[harmonic transition-state theory on optB88-vdW//rev-vdW-DF2] decomposition of SiH3CH2CHCH2* into SiH2CH2CHCH2* and H* over Ni/Si-terminated NiSi(010) (lattice constants ordered b < a < c) (remark: the same calculation in rev-vdW-DF2 missed its lab check on barriers): log10 of the forward rate constant in s⁻¹ (200 °C) = 12.2, log10 of the forward rate constant in s⁻¹ (300 °C) = 12.4, log10 of the forward rate constant in s⁻¹ (400 °C) = 12.5, log10 of the backward rate constant in s⁻¹ (300 °C, per site at unit coverages) = 9.4, log10 of the reaction probability per collision from the gas (300 °C) = 0.0
[harmonic transition-state theory on r²SCAN+rVV10//rev-vdW-DF2] reaction Ru(PhEt)(chd)* → Ru(cyclo[C(CHCH3)CHCHCHCHCH])(chd)* + H* on Ru(10-11), PhEt: ethylbenzene, chd: 1,3-cyclohexadiene (remark: the same calculation in rev-vdW-DF2 missed its lab check on barriers; an adsorbed state has a lower form, perhaps behind a barrier): log10 of the forward rate constant in s⁻¹ (200 °C) = 11.1, log10 of the forward rate constant in s⁻¹ (300 °C) = 11.5, log10 of the forward rate constant in s⁻¹ (400 °C) = 11.7
[harmonic transition-state theory on rev-vdW-DF2] the reaction CuCl* → Cu* + Cl* on Al-terminated θ-CuAl2(001) precovered with 19.2 H per nm², 1.46 nm² cell (remark: this method missed its lab check on clean surfaces' barriers; the barrier may be too high, as the path starts above the reactants' lowest state; the saddle has no imaginary mode on a rigid slab; the surface itself rearranges; the layer rearranges into a higher form than its reference, and a lower one may exist; the saddle is mainly another motion than the bond's breaking): log10 of the forward rate constant in s⁻¹ (200 °C) = 5.0, log10 of the forward rate constant in s⁻¹ (300 °C) = 6.2, log10 of the forward rate constant in s⁻¹ (400 °C) = 7.1, log10 of the reaction probability per collision from the gas (300 °C, if the layer doesn't block it) = 0.0
[harmonic transition-state theory on RPBE//rev-vdW-DF2] the reaction CH2CHC* → CHCHC* + H* on Al/Cu-terminated η2-CuAl(001) (axes b < c < a): log10 of the forward rate constant in s⁻¹ (200 °C) = -1.2, log10 of the forward rate constant in s⁻¹ (300 °C) = 1.3, log10 of the forward rate constant in s⁻¹ (400 °C) = 3.1, log10 of the backward rate constant in s⁻¹ (300 °C, per site at unit coverages) = 5.3